Computed values

1. slab of orthorhombic Hf0.5Zr0.5O2 between the (001) faces of two tungsten electrodes, O atom (bonded to 2 Zr at 2.02 to 2.15 Å and 1 Hf at 2.29 Å; 2.1 Å from the defect's centre; 4.0 Å into the orthorhombic Hf0.5Zr0.5O2 from the electrode's outer plane that the polarization points towards) at an O vacancy (2.0 Å into the orthorhombic Hf0.5Zr0.5O2 from the electrode's outer plane that the polarization points towards) in a stack: PBEsol ΔSCF on r²SCAN geometries (remark: atoms' shifts narrowly missed their lab check; one small model of the interface) O 1s core-level shift (CLS) referenced to the same atom in the defect-free cell -0.09 eV, O 1s initial-state shift referenced to the same atom without the defect 0.14 eV, ΔE_B^final(O 1s), screening term only, vs. the same atom without the defect -0.23 eV
2. Ti2N (space group P42/mnm), Zr migration by the vacancy mechanism, on Ti's site, paired with a vacancy of Ti: RPBE on r²SCAN geometries (remark: not checked against measurements) E_b(solute–vacancy), with E_b > 0 for attraction 0.16 eV
3. amorphous InGaO_x (In/Ga = 1/5), O atom (bonded to 1 In and 2 Ga; 2.94 Å from the defect) at interstitial H (charge +1; as a hydroxyl; nearest metals Ga at 2.3 Å, Ga at 2.5 Å, In at 2.5 Å, Ga at 2.6 Å and Ga at 3.0 Å): r²SCAN (remark: not checked against measurements; a learned potential made the glass; without the cell's charged background, about 0.2 eV higher per unit of positive charge; with the core hole its sign may differ) O 1s binding energy shift in the initial-state approximation, relative to the O mean in the pristine film -0.50 eV, change in the atom's initial-state O 1s binding energy on introducing the defect -0.05 eV
4. CH3CH2OH* → CH3CH2O* + H* step on the (0001) facet of Ru precovered with 2.9 TMM per nm², 1.02 nm² cell, tmm: trimethylenemethane: harmonic transition-state theory on r²SCAN+rVV10//rev-vdW-DF2 (remark: the same calculation in rev-vdW-DF2 missed its lab check on clean surfaces' barriers) base-10 logarithm of the forward reaction rate constant in s⁻¹ at 200 °C 6.6, base-10 logarithm of the forward reaction rate constant in s⁻¹ at 300 °C 7.4, base-10 logarithm of the forward reaction rate constant in s⁻¹ at 400 °C 8.0, log10(k_rev/s⁻¹) at 300 °C, per site at unit coverages 3.0, log₁₀ of the reaction probability per gas-surface collision at 300 °C, without blocking by the layer -5.2